First-principles data

| Compound | Symmetry | System | Method | Remark | Result |
|---|---|---|---|---|---|
| Sc5Ga2Sb | I4/mcm | - | r2SCAN+rVV10 | - | compression modulus 80 GPa |
| ordered Ga0.75Al0.25N | Pm | - | the Wannier-Mott model (on r2SCAN's masses and permittivity) | by the Wannier-Mott model | calculated exciton binding energy included in the optical gap 0.08 eV |
| Mg2CdN2 | I4/mmm | - | r2SCAN | - | total magnetic moment per atom 0.00 μB per atom |
| olivine-type Mg2SnSe4 | - | - | HSE06 | - | calculated energy gap 2.36 eV |
| MgPd2In4 | P4/mmm | - | r2SCAN | - | ΔHf -0.40 eV/atom |
| PdTeCl2 | P-1 | - | r2SCAN+rVV10 | - | shear elastic modulus 13 GPa; Young's modulus 34 GPa |
| Hf5Ge3 | P6_3/mcm | - | r2SCAN+rVV10, for the best-conducting or the mean polarisation | above a zero of ε1 at 1.25 eV that is too damped to count | lowest plasmon energy ħω_p (highest-conductivity or averaged polarization) 18.93 eV |
| Ti5Ir3 | P4/mmm | (110) surface | r2SCAN | - | γ_surf 2.08 J/m² |
| Mg2PdIn | F-43m | (100) surface, alternative slab cut | r2SCAN | - | γ_surf 0.98 J/m² |
| La3Mg7In4 | C2/m | - | r2SCAN+rVV10 | - | atomic volume 26.1 Å³/atom |
| Mn5Si3-type Zr5Si3 | P63/mcm | (0001) surface | r2SCAN | - | γ_surf 1.88 J/m² |
| ZrPd2Cu | Pmmn | spin-orbit: if heavy | r2SCAN | - | logarithmic moment ω_log of the Eliashberg spectral function at the r2SCAN level, after any spin-orbit correction 15.2 meV; λ⟨ω²⟩ 66 meV² |
| Pr2PdSi3 | P6/mmm | - | r2SCAN | - | ΔHf -0.96 eV/atom |
| corundum-type lutetium sesquisulfide | - | - | r2SCAN | - | r2SCAN-BTE phonon thermal conductivity at 300 K, maximised over all directions 7.71 W/m-K |
| Mg5Ga6 | Cmmm | - | r2SCAN | - | density 4.14 g/cc; E_hull (compound itself excluded from the hull) 31 meV atom⁻¹; crystal binding energy relative to isolated atoms 2.46 eV/atom; electronic DOS g(EF) 0.26 per eV per atom |
| Y2BiO2 | I4/mmm | - | r2SCAN | - | minimum plasma frequency over polarization directions 0.27 eV; ratio of the two largest principal plasma energies (smaller/larger) 1; planar-surface αs 46 %; visible light transmission (VLT) at 10 nm film thickness 95 %; plasmonic figure of merit −ε′/ε″ at 633 nm 0.00; reflectivity at 633 nm 65 % |
| Ag6Zn7 | I4/mmm | - | r2SCAN | - | compression modulus 108 GPa |
| Hf4N3 | C2/m | - | r2SCAN, from the Fermi surface | - | direction-averaged plasma frequency 4.08 eV |
| CuSbS3 | R-3 | - | a fit to the RPA's screening (on r2SCAN's bands) | - | screening wave vector 1.26 Å⁻¹ |
| La3ScO6 | R-3 | - | r2SCAN | - | r2SCAN-BTE phonon thermal conductivity at 300 K, maximised over all directions 5.58 W/m-K |
| CaCrO3 | Pnma | - | PBEsol | - | density 4.56 g/cc; E_hull (compound itself excluded from the hull) -13 meV atom⁻¹; electronic DOS g(EF) 0.59 per eV per atom |
| barium metaantimonate (BaSb2O6) | P-31m | (0001) surface | r2SCAN+rVV10 | - | γ_surf 0.96 J/m² |
| Sc2GaS | Cmcm | - | Boltzmann equation in r2SCAN+rVV10 | - | coherence fraction κC/(κP + κC) at 300 K from r2SCAN BTE calculations 1.30 %; mean relative spectral width of the phonon modes at 300 K from Boltzmann transport theory at the r²SCAN level 0.79 % |
| CuPt2S4 | P2/m | - | HSE06 | - | calculated lowest direct bandgap 1.35 eV; calculated band-gap energy (incl. SOC) 0.98 eV |